baddeleyite-type hafnia, defect pair of tungsten incorporated on the hafnium sublattice and lanthanum incorporated on the hafnium sublattice, charge 0, spin 1/2, about C1 symmetry, nucleus: O with 1 W at 1.94 Å and 2 Hf at 2.16 to 2.17 Å, 1.94 Å from the atom with the most spin / PBEsol on HSE06 geometries / ¹⁷O isotropic hyperfine coupling constant: 3.18 MHz / anisotropic part b of the ¹⁷O hyperfine interaction (A∥ = a_iso + 2b): -5.22 MHz / e²qQ/h for ¹⁷O: -2.50 MHz / site spin magnetisation (Voronoi-cell integration): 0.038 electrons